Computed values

InSbTe3 (R3m) by rev-vdW-DF2 -> vacuum potential step across an isolated monolayer 0.36 eV
Hf2Se3S3 (Pm) by r²SCAN+D4 -> vacuum potential step across an isolated monolayer 0.13 eV
orthorhombic SiTe (silicon monotelluride) (Pnma) by r²SCAN+D4 -> vacuum potential step across an isolated monolayer 0.00 eV
hexagonal InS (indium monosulfide) (P63/mmc) by vdW-DF3-opt2 -> vacuum potential step across an isolated monolayer 0.00 eV
WO2Cl2 (Pmc21) by r²SCAN+D4 -> vacuum potential step across an isolated monolayer 0.00 eV
rhombohedral Sb2Te2S (R-3m) by optB86b-vdW -> vacuum potential step across an isolated monolayer 0.00 eV
triclinic ordered GeTe0.25S0.75 (P-1) by r²SCAN+D4 -> vacuum potential step across an isolated monolayer 0.06 eV
Ge4Te3Se (P-1) by r²SCAN+D4 -> vacuum potential step across an isolated monolayer 0.02 eV